First-principles data

When a surface Ir atom (bonded to 9 Ir, and to F of the adsorbate; 1.2 Å below the adsorbate-free surface's top heavy atom; one of 2 alike) beside intact adsorbed MoF6 on Ir(111)-(2×2) with 0.25 ML of O in fcc sites (surface coverage 0.98 nm⁻²) is calculated with r2SCAN ΔSCF on r2SCAN+rVV10 geometries (remark: its lab check passed, but had no case like this; partly dissociated, with a bond stretched by over 18%; a bond of the surface opens), the Ir 4f7/2 XPS peak position on a Fermi-referenced binding-energy scale calibrated with one measured line is 60.65 eV, the iridium 4f7/2 core-electron binding energy shift (ΔCEBE) from the same level in the substrate is -0.15 eV, the Ir 4f7/2 CLS in the initial-state approximation, relative to the substrate peak is -0.17 eV and the final-state term of ΔE_B(Ir 4f7/2) relative to the substrate peak is 0.02 eV.